formula	symmetry	system	functional	remark	result
monoclinic ZrO2	P21/c	Al on Zr's site next to F on O's site, charge +1, spin 1/2, on the O site with 3 Zr at a mean 2.09 Å, about C1 symmetry, nucleus: O with 3 Zr at 2.13 to 2.24 Å and 1 O at 2.38 Å, with the most spin	r2SCAN on HSE06 geometries	a lower, rearranged state exists; in a test radical the isotropic part was over 25% off the all-electron value	isotropic ¹⁷O hyperfine coupling a -89.1 MHz; axial ¹⁷O hyperfine coupling b (A∥ = a + 2b) -99.8 MHz
hafnon (hafnium silicate)	-	nitrogen–nitrogen defect pair (NO–NO), charge +1, spin 1/2, about C1 symmetry, nucleus: O with 1 Si at 1.62 Å and 2 Hf at 2.07 to 2.40 Å, 2.62 Å from the atom with the most spin	hybrid DFT (HSE06)	a lower, rearranged state exists	isotropic ¹⁷O hyperfine coupling a 1.16 MHz; axial ¹⁷O hyperfine coupling b (A∥ = a + 2b) -5.06 MHz; quadrupole coupling eQVzz/h of ¹⁷O -3.10 MHz; field-gradient asymmetry η 0.88; net spin on the atom (in its Voronoi cell) 0.028 electrons; net p spin on the atom (in its PAW sphere) 0.022 electrons
m-hafnia	-	titanium–zirconium defect pair (TiHf–ZrHf), charge -1, spin 1/2, about C1 symmetry, nucleus: O with 2 Hf at 2.03 to 2.04 Å and 1 Ti at 2.06 Å, 2.06 Å from the atom with the most spin	PBEsol on HSE06 geometries	-	isotropic ¹⁷O hyperfine coupling a 2.43 MHz; axial ¹⁷O hyperfine coupling b (A∥ = a + 2b) -0.99 MHz; quadrupole coupling eQVzz/h of ¹⁷O 0.47 MHz; net spin on the atom (in its Voronoi cell) -0.001 electrons
α-aluminum oxide	R-3c	iridium replacing aluminum (IrAl), charge +3, spin 3/2, about C3 symmetry, nucleus: O with 1 Ir at 1.87 Å and 3 Al at 1.93 to 2.12 Å, 1.87 Å from the atom with the most spin, mean of 3 alike	hybrid DFT (HSE06)	-	isotropic ¹⁷O hyperfine coupling a -8.44 MHz; axial ¹⁷O hyperfine coupling b (A∥ = a + 2b) 8.51 MHz; quadrupole coupling eQVzz/h of ¹⁷O -3.99 MHz; field-gradient asymmetry η 0.10; net spin on the atom (in its Voronoi cell) 0.288 electrons; net s spin on the atom (in its PAW sphere) 0.005 electrons
magnesium oxide (MgO)	-	gallium–vacancy defect pair (GaMg–VMg), charge +1, spin 1, about C2v symmetry, nucleus: O with 6 Mg at 2.08 to 2.14 Å, 2.95 Å from the atom with the most spin, mean of 4 alike	PBEsol on HSE06 geometries	-	isotropic ¹⁷O hyperfine coupling a -0.49 MHz; axial ¹⁷O hyperfine coupling b (A∥ = a + 2b) -2.88 MHz; quadrupole coupling eQVzz/h of ¹⁷O -0.67 MHz; net spin on the atom (in its Voronoi cell) 0.036 electrons
ordered Hf<sub>0.5</sub>Zr<sub>0.5</sub>O<sub>2</sub>	Pc	aluminum–hydrogen defect pair (Al<sub>Zr</sub>–H<sub>i</sub>), polar orthorhombic phase, Hf and Zr in alternate (001) planes, charge +1, spin 1/2, about C1 symmetry, nucleus: O with 1 Zr at 2.04 Å, 1 Hf at 2.11 Å and 1 O at 2.28 Å, with the most spin	hybrid DFT (HSE06)	a lower, rearranged state exists	isotropic ¹⁷O hyperfine coupling a -44.5 MHz; axial ¹⁷O hyperfine coupling b (A∥ = a + 2b) -97.8 MHz; quadrupole coupling eQVzz/h of ¹⁷O -10.5 MHz; field-gradient asymmetry η 0.28; net spin on the atom (in its Voronoi cell) 0.619 electrons; net s spin on the atom (in its PAW sphere) 0.010 electrons
bixbyite yttria	-	hafnium–vacancy defect pair (HfY–VY), charge -1, spin 1/2, on the Y site with 6 O at a mean 2.28 Å and the Y site with 6 O at a mean 2.28 Å, about C1 symmetry, nucleus: O with 3 Y at 2.14 to 2.21 Å, 3.18 Å from the atom with the most spin	PBEsol on HSE06 geometries	this charge is never the stable one	isotropic ¹⁷O hyperfine coupling a -3.24 MHz; axial ¹⁷O hyperfine coupling b (A∥ = a + 2b) -9.82 MHz; quadrupole coupling eQVzz/h of ¹⁷O -2.01 MHz; net spin on the atom (in its Voronoi cell) 0.069 electrons